Task: estimate the r²SCAN+rVV10 and r²SCAN result for ZrSe2 (P63mc).
Answer: elastic constant (C11) 116 GPa, elastic constant (C12) 25.1 GPa, elastic constant (C13) 9.3 GPa, elastic constant (C33) 35.2 GPa and elastic constant (C44) 7.0 GPa

Q: What does r²SCAN+SOC give for electrons in CaYBiSe4 (P2/m)?
A: The Seebeck coefficient at 900 K (doping 1e+18 per cm³) is -615 μV/K, the Seebeck coefficient at 900 K (doping 1e+19 per cm³) is -419 μV/K, the Seebeck coefficient at 900 K (doping 1e+20 per cm³) is -224 μV/K and the Seebeck coefficient at 900 K (doping 1e+21 per cm³) is -68 μV/K.

Task: estimate the r²SCAN+SOC result for Cd2SnGeP4 (I-4) (remark: The undoped crystal's own electrons and holes change the coefficient by 10 μV/K or more up to 10¹⁸ per cm³ at 900 K, and the second set's often at heavier doping and lower temperature too. Those values hang on the gap, and on giving electrons and holes the same relaxation time. r2SCAN usually makes a gap too narrow. HSE06 gives these bands a gap of 1.44 eV).
Answer: undoped conductivity over relaxation time (600 K) 0.00018 ×10¹⁸ per Ω m s and undoped conductivity over relaxation time (900 K) 0.0095 ×10¹⁸ per Ω m s

Q: What does HSE06 give for electrons in HoOF (R-3m)?
A: The Seebeck coefficient at 300 K (doping 1e+18 per cm³) is -660 μV/K, the Seebeck coefficient at 300 K (doping 1e+19 per cm³) is -462 μV/K, the Seebeck coefficient at 300 K (doping 1e+20 per cm³) is -264 μV/K and the Seebeck coefficient at 300 K (doping 1e+21 per cm³) is -78 μV/K.

Task: estimate the r²SCAN+SOC result for electron transport in Ba₃B₆O₁₁F₂ (P2₁).
Answer: Seebeck coefficient at 300 K (doping 1e+18 per cm³) -444 μV/K, Seebeck coefficient at 300 K (doping 1e+19 per cm³) -251 μV/K, Seebeck coefficient at 300 K (doping 1e+20 per cm³) -90 μV/K and Seebeck coefficient at 300 K (doping 1e+21 per cm³) -20 μV/K

Q: What does HSE06 give for double perovskite Sr₂CaMoO₆?
A: The electronic permittivity is 4.04, the refractive index is 2.01, the birefringence is 0.019, the reflectance below the gap is 0.113 and the electronic polarisability is 16.6 Å³ per formula unit.

Q: What does r²SCAN+SOC give for InIrSe₃ (R3̄) (remark: The undoped crystal's own electrons and holes change the coefficient by 10 μV/K or more up to 10¹⁸ per cm³ at 300 K, up to 10²⁰ at 600 K and up to 10²⁰ at 900 K, and the second set's often at heavier doping and lower temperature too. Those values, of which some even have their sign reversed, hang on the gap, and on giving electrons and holes the same relaxation time. r2SCAN usually makes a gap too narrow. HSE06 gives these bands a gap of 0.73 eV)?
A: The undoped Seebeck coefficient (300 K) is -336 μV/K, the undoped Seebeck coefficient (600 K) is -157 μV/K and the undoped Seebeck coefficient (900 K) is -121 μV/K.

Q: What does r²SCAN+SOC give for electron transport in Cu₂HgSiTeS₃ (Cm) (remark: The undoped crystal's own electrons and holes change the coefficient by 10 μV/K or more up to 10¹⁸ per cm³ at 600 K and up to 10¹⁹ at 900 K, and the second set's often at heavier doping and lower temperature too. Those values hang on the gap, and on giving electrons and holes the same relaxation time. r2SCAN usually makes a gap too narrow. HSE06 gives these bands a gap of 1.21 eV)?
A: The Seebeck coefficient at 600 K (doping 1e+18 per cm³) is -406 μV/K, the Seebeck coefficient at 600 K (doping 1e+19 per cm³) is -265 μV/K and the Seebeck coefficient at 600 K (doping 1e+20 per cm³) is -114 μV/K.